Crystal  Space group  System  Functional  Remark  Result
MgCu2SiS2TeSe  Cm  -  DFT (LDA)  doubtful: it includes the strain energy of another functional's geometry  E_mix (ref. MgCu2SiS2Se2 and MgCu2SiS2Te2, both Fmm2) 3.939 meV/atom
In3AlAsSb3  Amm2  Pb substituting for Al, 1 in 4  DFT-PBEsol  doubtful: it includes the strain energy of another functional's geometry  ΔE_sub 1.07 eV